DFT results

At the DFT (LDA) level, a 2D slab of rhombohedral YCl (space group R3̄m) (2 layers) shows a work function of 5.05 eV.
At the DFT (LDA) level, the (100) facet of orthorhombic TaW (space group Cmmm) (6.4 Å film) shows a work function of 4.31 eV.
At the DFT (PBE) level, a sheet of TaVS5 (space group Pmm2) (2 layers) (remark: doubtful) shows a work function of 5.83 eV.
According to DFT (PBEsol), the (11-20) surface of NiAl3 (space group R-3m) (7.1 Å film) has a work function of 4.28 eV.
At the DFT (PBEsol) level, the (100) surface of TiNbGeSi3 (space group C2) (6.3 Å film) shows a work function of 4.36 eV.
At the DFT (PBEsol) level, the (110) facet of CsCl-type MgPd (9.0 Å film) shows a work function of 3.80 eV.
According to PBE+rVV10L, the (101̄0) facet of trigonal Co₂AlPb₂ (space group P3̄m1) (10.4 Å film) has a work function of 3.90 eV.
At the DFT (PBEsol) level, the (112̄0) facet of hexagonal ordered Ta₀.₅Nb₀.₅C (space group P6̄m2) (5.6 Å film) shows a work function of 3.95 eV.
At the DFT (PBEsol) level, a film, in (100) orientation, of ordered NiGe₀.₅Si₀.₅ (about 9 Å thick, with Pt for the outermost Ge) shows a work function of 5.11 eV.
According to DFT (PBEsol), the (001) surface of CoNiAs2 (space group Pnnm) (12.7 Å film) has a work function of 4.93 eV.
At the DFT (LDA) level, a 2D slab of ordered Zr₀.₅Ti₀.₅Se₂ shows a work function of 5.63 eV.
At the PBE+D3(BJ) level, a 2D slab of monoclinic PdTaNbSe₆ (space group Cm) (2 layers) shows a work function of 5.16 eV.